First-principles data

tetragonal BaAg2Sn2 [I4/mmm]; r²SCAN; density of states at the Fermi energy including spin-orbit interaction 0.35 per eV per atom
orthorhombic Ce2CoRu [Pmmn]; r²SCAN; hyperbolic bandwidth 0.00 eV; mean interband ε″ (800–2500 nm) 25
orthorhombic RbSrBr2Cl [Cmcm]; r²SCAN+rVV10; conduction-band density-of-states effective mass 0.43 m_0; conduction-band effective DOS at 300 K 7e+18 cm^-3; energy separation between the two lowest conduction bands 0.37 eV; valence-band hole effective mass 3.2 m_0; hole DOS mass m_dh 2.6 m_0; effective valence band density of states (300 K) 1e+20 cm^-3
orthorhombic NdNiSi2 [Cmcm]; r²SCAN; modulus of rigidity 73.5 GPa; Young's modulus E 184 GPa; negative ratio of transverse to axial strain 0.25; density ρ 6.26 g/cm3; bulk modulus under hydrostatic loading 122 GPa; universal anisotropy factor A_U 0.24
pyrite-type magnesium ditelluride; r²SCAN+rVV10; conduction-band density-of-states effective mass 0.53 m_0; conduction-band effective DOS at 300 K 9.6e+18 cm^-3; energy separation between the two lowest conduction bands 0.90 eV; valence-band hole effective mass 0.57 m_0; hole DOS mass m_dh 3.1 m_0; effective valence band density of states (300 K) 1.4e+20 cm^-3
cubic PdPt2Se4 [Fd-3m]; HSE; calculated energy band gap 0.0 eV
monoclinic NaCeSn2Br8 [P2/m]; r²SCAN+U; 5d orbital population per Ce atom (occupied states) 1.6; 4f orbital population per Ce atom (occupied states) 1.2; centre of gravity of the occupied Ce 4f states with respect to the top of the valence band -0.11 eV; 5s orbital population per Sn atom (occupied states) 2.0; centre of gravity of the occupied Sn 5s states with respect to the top of the valence band -5.08 eV; 5p orbital population per Sn atom (occupied states) 1.4
hexagonal Tl5Ca3Cl12 [P-62m]; r²SCAN+rVV10; ħω_p 1.13 eV; v_F,rms 2.47 ×10⁵ m/s; product of resistivity and mean free path 98.4 ×10⁻¹⁶ Ω m²; ω_p,min 0.64 eV; Drude plasma energy (maximum over directions) 1.73 eV; electrical resistivity times electron mean free path (ρ·λ) for transport along the best axis 44.0 ×10⁻¹⁶ Ω m²
monoclinic ZrTaS4 [C2/m]; r²SCAN+rVV10 (remark: metallic, and in good metals electrons carry most of the heat); ratio of bulk modulus to shear modulus 1.42; longitudinal wave velocity 4.00 km s⁻¹; transverse wave speed c_T 2.41 km s⁻¹; average acoustic velocity 2.67 km s⁻¹; Debye temperature T_D 288 K; theoretical minimum κ_L 0.65 W m⁻¹ K⁻¹
triclinic Pb4Hf2Nb2O13 [P1]; r²SCAN; calculated energy band gap 2.2 eV
Ag5InF8 [I-4]; r²SCAN; m_h* (ab plane) 3.3 m_0
tetragonal SrCa2Y [P4/mmm]; r²SCAN; heat of formation 0.1 eV/atom
orthorhombic ordered In0.25Ga0.5Al0.25 [Pmmm]; r²SCAN; average Bader volume of In 23.8 Å3; average Bader volume of Ga 20.7 Å3; average Bader volume of Al 13.7 Å3
orthorhombic Ba8SrIn2 [Imm2]; r²SCAN; net magnetization 0.002 T; spin polarization ratio at the Fermi level 74 %
triclinic AlTi2VO6 [P1]; r²SCAN+U; modulus of rigidity 94.2 GPa; Young's modulus E 247 GPa; negative ratio of transverse to axial strain 0.31; density ρ 4.48 g/cm3; bulk modulus under hydrostatic loading 215 GPa; universal anisotropy factor A_U 0.19
monoclinic Nb2Mo4Zn3C3 [C2/c]; r²SCAN; Fermi-level DOS projected onto Nb 4d orbitals (per eV per Nb atom) 0.73; Fermi-level DOS projected onto Mo 4d orbitals (per eV per Mo atom) 0.83; Fermi-level DOS projected onto Zn 3d orbitals (per eV per Zn atom) 0.018; Fermi-level DOS projected onto C 2p orbitals (per eV per C atom) 0.087